DFT results

Within r2SCAN+rVV10, Cu2CdGeTe4 in I-42m is found to have a mean phonon frequency (Cu) of 127 cm-1, a mean phonon frequency (Cd) of 95 cm-1, a mean phonon frequency (Ge) of 176 cm-1 and a mean phonon frequency (Te) of 116 cm-1.
Within DFT-r2SCAN, Sr4RhNbO8 in Cmmm is found to have a mean phonon frequency (Sr) of 132 cm-1, a mean phonon frequency (Rh) of 266 cm-1, a mean phonon frequency (Nb) of 272 cm-1 and a mean phonon frequency (O) of 395 cm-1.
CoSF in P2/m was studied in DFT-r2SCAN, where its mean phonon frequency (Co) equals 203 cm-1, its mean phonon frequency (S) equals 309 cm-1 and its mean phonon frequency (F) equals 265 cm-1.
Within DFT-r2SCAN, DyWB₄ in Pbam is found to have a mean phonon frequency (Dy) of 142 cm-1, a mean phonon frequency (W) of 185 cm-1 and a mean phonon frequency (B) of 616 cm-1.
Mg₂NiO₃ in P3̄m1 was studied in r2SCAN+U, where its mean phonon frequency (Mg) equals 349 cm-1, its mean phonon frequency (Ni) equals 231 cm-1 and its mean phonon frequency (O) equals 443 cm-1.
Within r2SCAN+U, orthorhombic lanthanum titanium trioxide is found to have a mean phonon frequency (La) of 124 cm-1, a mean phonon frequency (Ti) of 303 cm-1 and a mean phonon frequency (O) of 373 cm-1.
TlAlSiO4 in Pnma was studied in DFT-r2SCAN, where its mean phonon frequency (Tl) equals 45 cm-1, its mean phonon frequency (Al) equals 491 cm-1, its mean phonon frequency (Si) equals 598 cm-1 and its mean phonon frequency (O) equals 486 cm-1.
ZnMnIn4S8 in Cm was studied in r2SCAN+rVV10, where its mean phonon frequency (Zn) equals 144 cm-1, its mean phonon frequency (Mn) equals 137 cm-1, its mean phonon frequency (In) equals 123 cm-1 and its mean phonon frequency (S) equals 246 cm-1.
SrMg₂Pt in Cmcm was studied in DFT-r2SCAN, where its mean phonon frequency (Sr) equals 98 cm-1, its mean phonon frequency (Mg) equals 210 cm-1 and its mean phonon frequency (Pt) equals 75 cm-1.
sodium hydrazinidoborane (NaBN₂H₆) in P2₁/c was studied in DFT-r2SCAN, where its mean phonon frequency (Na) equals 157 cm-1, its mean phonon frequency (B) equals 652 cm-1, its mean phonon frequency (N) equals 598 cm-1 and its mean phonon frequency (H) equals 1541 cm-1.
MgCdTeSe in R3m was studied in r2SCAN+rVV10, where its mean phonon frequency (Mg) equals 222 cm-1, its mean phonon frequency (Cd) equals 102 cm-1, its mean phonon frequency (Te) equals 110 cm-1 and its mean phonon frequency (Se) equals 130 cm-1.
RbSmS₂ in R3̄m was studied in r2SCAN+rVV10, where its mean phonon frequency (Rb) equals 84 cm-1, its mean phonon frequency (Sm) equals 109 cm-1 and its mean phonon frequency (S) equals 214 cm-1.
Within DFT-r2SCAN, Ag3(SO4)F in P-43m is found to have a mean phonon frequency (Ag) of 70 cm-1, a mean phonon frequency (S) of 655 cm-1, a mean phonon frequency (O) of 480 cm-1 and a mean phonon frequency (F) of 198 cm-1.
hexagonal potassium hexafluorosilicate was studied in DFT-r2SCAN, where its mean phonon frequency (K) equals 125 cm-1, its mean phonon frequency (Si) equals 566 cm-1 and its mean phonon frequency (F) equals 342 cm-1.
Within r2SCAN+U, CoMn2SiO4 in Cm is found to have a mean phonon frequency (Co) of 150 cm-1, a mean phonon frequency (Mn) of 175 cm-1, a mean phonon frequency (Si) of 557 cm-1 and a mean phonon frequency (O) of 452 cm-1.
Ti7NbN8 in Fm-3m was studied in DFT-r2SCAN, where its mean phonon frequency (Ti) equals 238 cm-1, its mean phonon frequency (Nb) equals 187 cm-1 and its mean phonon frequency (N) equals 527 cm-1.
Within r2SCAN+U, PbNiF₆ in R3̄ is found to have a mean phonon frequency (Pb) of 140 cm-1, a mean phonon frequency (Ni) of 232 cm-1 and a mean phonon frequency (F) of 290 cm-1.
Cu2HgSnTe2S2 in C2 was studied in r2SCAN+rVV10, where its mean phonon frequency equals 144 cm-1, its Debye temperature of the mean phonon frequency equals 276 K, its widest phonon gap equals 52 cm-1, its zero point energy equals 26.7 meV/atom and its isochoric specific heat at 298 K equals 0.247 J/(g K).
Within DFT-r2SCAN, Ti₅Ge₃ in P6₃/mcm is found to have a mean phonon frequency (Ti) of 231 cm-1 and a mean phonon frequency (Ge) of 192 cm-1.
Within DFT-r2SCAN, SrNiC₂ in Amm2 is found to have a mean phonon frequency of 389 cm-1, a Debye temperature of the mean phonon frequency of 747 K, a widest phonon gap of 923 cm-1, a zero point energy of 72.4 meV/atom and an isochoric specific heat at 298 K of 0.448 J/(g K).
Within r2SCAN+rVV10, MgHgSe₂ in P4̄m2 is found to have a mean phonon frequency (Mg) of 247 cm-1, a mean phonon frequency (Hg) of 59 cm-1 and a mean phonon frequency (Se) of 141 cm-1.
PdIrF₆ in R3̄ was studied in DFT-r2SCAN, where its mean phonon frequency (Pd) equals 156 cm-1, its mean phonon frequency (Ir) equals 192 cm-1 and its mean phonon frequency (F) equals 319 cm-1.
Within r2SCAN+rVV10, Ge₈Te₇Se in R3m is found to have a mean phonon frequency (Ge) of 115 cm-1, a mean phonon frequency (Te) of 97 cm-1 and a mean phonon frequency (Se) of 116 cm-1.
Within DFT-r2SCAN, InGaO₃ in R3̄ is found to have a mean phonon frequency (In) of 177 cm-1, a mean phonon frequency (Ga) of 228 cm-1 and a mean phonon frequency (O) of 453 cm-1.
CaCuN in P4₂/mmc was studied in DFT-r2SCAN, where its mean phonon frequency (Ca) equals 211 cm-1, its mean phonon frequency (Cu) equals 176 cm-1 and its mean phonon frequency (N) equals 431 cm-1.
Within DFT-r2SCAN, Sc4Se5S in C2/m is found to have a mean phonon frequency (Sc) of 194 cm-1, a mean phonon frequency (Se) of 139 cm-1 and a mean phonon frequency (S) of 212 cm-1.
Cs₂Mg(SCN)₄·2H₂O in C2/c was studied in r2SCAN+rVV10, where its mean phonon frequency (S) equals 222 cm-1.
ZnIn₂SnP₄ in I4̄2m was studied in DFT-r2SCAN, where its mean phonon frequency (Zn) equals 143 cm-1, its mean phonon frequency (In) equals 124 cm-1, its mean phonon frequency (Sn) equals 136 cm-1 and its mean phonon frequency (P) equals 293 cm-1.
calcium monophosphide (CaP) in P6̄2m was studied in DFT-r2SCAN, where its mean phonon frequency (Ca) equals 185 cm-1 and its mean phonon frequency (P) equals 237 cm-1.
La3O3S in R-3 was studied in DFT-r2SCAN, where its mean phonon frequency (La) equals 133 cm-1, its mean phonon frequency (O) equals 333 cm-1 and its mean phonon frequency (S) equals 212 cm-1.
MnPt₅ in Cmmm was studied in DFT-r2SCAN, where its mean phonon frequency (Mn) equals 194 cm-1 and its mean phonon frequency (Pt) equals 121 cm-1.
Within r2SCAN+U, pyrochlore Hg₂Ni₂OF₆ is found to have a mean phonon frequency (Hg) of 88 cm-1, a mean phonon frequency (Ni) of 248 cm-1, a mean phonon frequency (O) of 361 cm-1 and a mean phonon frequency (F) of 293 cm-1.